HfRaO3 [Pm-3m], temperature: 300 by HSE06 → lattice thermal conductivity in its best direction at 300 K by the Boltzmann equation in HSE06 12.42 W/(m K), mean lattice thermal conductivity with one isotope of each element at 300 K by the Boltzmann equation in HSE06 12.47 W/(m K), share of the heat-carrying phonons' scattering that is by four-phonon collisions at 300 K by the Boltzmann equation in HSE06 7.6 %, free path beyond which half of the heat is carried at 300 K by the Boltzmann equation in HSE06 22.9 nm, lattice thermal conductivity along a at 300 K by the Boltzmann equation in HSE06 12.42 W/(m K), lattice thermal conductivity along b at 300 K by the Boltzmann equation in HSE06 12.42 W/(m K)